Calculated properties

Within LDA, Hf4Cr3C2N5 in R3m is found to have a magnetic moment of 0.47 Bohr magnetons per atom. Ba2CoOsO6 in Fm-3m was studied in PBEsol (remark: not the ground state), where its magnetic moment equals 0.39 Bohr magnetons per atom.